DFT results

compound  space group  method  atomic volume [Å³ per atom]
tetragonal Zr₂Ni₂In  P4/mbm  DFT (r2SCAN)  17.1
ScInS3  I41/amd  HSEsol  22.7
ScZr2In  I4/mmm  DFT (PBEsol)  21.6
Sc3MgIn  Cmcm  DFT (r2SCAN)  23.1
K2NaInSb2  Cmce  r2SCAN+rVV10  33.3
MgZn4Te5  I-4m2  r2SCAN+rVV10  29.1
rhombohedral ZnSnBiAs  R3m  r2SCAN+rVV10  29.6
hexagonal ZrRu₆P₄  P6̄m2  DFT (r2SCAN)  13.7
trigonal TlFe₂Cl₆  P3̄1m  DFT (r2SCAN)  27.2
rhombohedral AlS  R3m  hybrid DFT (HSE06)  24.5
monoclinic Hg₃SeS₂  C2  hybrid DFT (HSE06)  28.1
tetragonal BaSr₃Zr₄O₁₂  I4mm  r2SCANh  14.2